Simulation summary

interstitial Sn in amorphous Si₄O₅N₂, net charge 0, mean of per-cell minimum-energy sites; DFT-r2SCAN (remark: a learned potential made the glass); electrons lost by Sn according to Bader charge analysis 0.93 e; total spin moment of the cell 0.0 Bohr magnetons
one excess Sn atom in hydrogenated a-SiCN at 21 at.% H, charge state q = 0, arithmetic mean over cells; DFT-r2SCAN (remark: the glass is a bond-switching model; the guest binds to a flaw of the glass in some cells); Bader atomic charge of Sn at the migration starting point 0.99 e; total magnetic moment in the initial state of migration 0.0 Bohr magnetons; nearest-neighbour distance of Sn in the initial state of migration 2.09 Å; strain energy of the amorphous host at the initial state of the hop 0.69 eV
tin in place of an titanium atom in amorphous Ti₃₈B₂₅N₃₇, mean value over the sites sampled; DFT-r2SCAN (remark: a learned potential made the glass); electrons lost by Sn according to Bader charge analysis 0.82 e; VB(Sn) 18.2 Å^3; local magnetic moment of Sn 0 Bohr magnetons; nearest-neighbour distance from Sn 2.17 Å
interstitial Sn in amorphous WSi₂, starting positions at the largest voids, after relaxation, mean over sites; DFT-r2SCAN (remark: a learned potential made the glass); q_Bader(Sn) at the energy minimum 0.30 e; atomic volume of Sn at its relaxed site from Bader analysis 18.2 Å^3; μ(Sn) at the equilibrium site 0 Bohr magnetons; nearest-neighbour distance from Sn at its equilibrium position 2.60 Å
monoclinic HfO₂ in P2₁/c, nearest-neighbor Sn_Hf–Sn_Hf pair, charge -2, atom: Sn with 6 O at 1.98 to 2.14 Å, part of the defect; DFT-r2SCAN; Sn Bader charge q (ground state) 2.54 e
CTa₂ in P3̄m1, Snᵢ; DFT-r2SCAN; QTAIM atomic charge q(Sn) -0.86 e; magnetic moment on the Sn atom 0 Bohr magnetons; relaxation volume 24.3 Å^3; shortest Sn-Ta interatomic distance 2.45 Å